DFT results

Task: estimate the r²SCAN result for the FeSc4Te (001) surface in C2/c (10.1 Å film).
Answer: average distance from each atom to its closest neighbor 2.559 Å, distance between the top and bottom atomic planes of the slab 8.982 Å and minimum nearest-neighbour distance 2.309 Å

Task: estimate the HSE result for the HgAg2SiS3Te (010) surface in Cm (11.9 Å film).
Answer: average distance from each atom to its closest neighbor 2.326 Å, distance between the top and bottom atomic planes of the slab 11.63 Å and minimum nearest-neighbour distance 2.059 Å

Task: estimate the GGA-PBEsol result for a (001) film of MnZrGe (about 14 Å thick (on the ordered crystal's own axes), with Ta for the outermost Zr).
Answer: average distance from each atom to its closest neighbor 2.508 Å, thickness t measured between outermost atomic centres 9.954 Å and d_NN between a substituted site and the rest of the film 2.473 Å

Q: What does r²SCAN give for the Ni3CaSr (11-20) surface in P3m1 (4.0 Å film)?
A: The average distance from each atom to its closest neighbor is 2.429 Å, the distance between the top and bottom atomic planes of the slab is 2.376 Å and the minimum nearest-neighbour distance is 2.269 Å.

Q: What does r²SCAN give for the rutile vanadium(IV) oxide (110) surface (12.8 Å film)?
A: The average distance from each atom to its closest neighbor is 1.828 Å, the distance between the top and bottom atomic planes of the slab is 12.38 Å and the minimum nearest-neighbour distance is 1.719 Å.

Task: estimate the r²SCAN result for the GaY6Sb2 (10-10) surface in P-62m (14.1 Å film).
Answer: average distance from each atom to its closest neighbor 3.052 Å, distance between the top and bottom atomic planes of the slab 12.19 Å and minimum nearest-neighbour distance 2.947 Å

Q: What does r²SCAN give for the Al2La8Ge (001) surface in C2/m (20.1 Å film)?
A: The average distance from each atom to its closest neighbor is 3.126 Å, the distance between the top and bottom atomic planes of the slab is 18.51 Å and the minimum nearest-neighbour distance is 3.005 Å.

Q: What does r²SCAN give for the ZnPd2Mg6 (11-20) surface in P-3m1 (6.9 Å film)?
A: The average distance from each atom to its closest neighbor is 2.692 Å, the distance between the top and bottom atomic planes of the slab is 5.181 Å and the minimum nearest-neighbour distance is 2.552 Å.

Task: estimate the r²SCAN result for the B5P2AsSb2 (010) surface in Imm2 (5.1 Å film).
Answer: average distance from each atom to its closest neighbor 2.025 Å and minimum nearest-neighbour distance 1.875 Å

Task: estimate the r²SCAN result for the (110) surface of AgAl in P4/mmm (10.1 Å film).
Answer: average distance from each atom to its closest neighbor 2.806 Å, distance between the top and bottom atomic planes of the slab 8.161 Å and minimum nearest-neighbour distance 2.757 Å

Task: estimate the r²SCAN result for the In2BP3 (100) surface in I-4m2 (3.7 Å film).
Answer: average distance from each atom to its closest neighbor 2.203 Å, distance between the top and bottom atomic planes of the slab 3.709 Å and minimum nearest-neighbour distance 1.887 Å

Q: What does r²SCAN give for the IrSrSi (100) surface in P4/nmm (6.1 Å film)?
A: The average distance from each atom to its closest neighbor is 2.565 Å, the distance between the top and bottom atomic planes of the slab is 4.914 Å and the minimum nearest-neighbour distance is 2.300 Å.

Q: What does r²SCAN give for the IrZrBa (100) surface in P4/nmm (11.7 Å film)?
A: The average distance from each atom to its closest neighbor is 2.836 Å, the distance between the top and bottom atomic planes of the slab is 9.689 Å and the minimum nearest-neighbour distance is 2.513 Å.

Q: What does r²SCAN give for the TiNi (010) surface in Pnma (4.1 Å film)?
A: The average distance from each atom to its closest neighbor is 2.302 Å, the distance between the top and bottom atomic planes of the slab is 1.949 Å and the minimum nearest-neighbour distance is 2.302 Å.

Task: estimate the GGA-PBEsol result for the Ni2RhFe (100) surface in I4/mmm (8.9 Å film).
Answer: average distance from each atom to its closest neighbor 2.473 Å, distance between the top and bottom atomic planes of the slab 7.111 Å and minimum nearest-neighbour distance 2.444 Å

Q: What does r²SCAN give for the AlInBSb3 (010) surface in Cm (6.2 Å film)?
A: The average distance from each atom to its closest neighbor is 2.443 Å, the distance between the top and bottom atomic planes of the slab is 4.907 Å and the minimum nearest-neighbour distance is 2.246 Å.